First-principles data

| formula | space group | theory | electron effective mass m* [m_e] |
|---|---|---|---|
| RbAsH4 | C2 | DFT-PBEsol | 0.44 |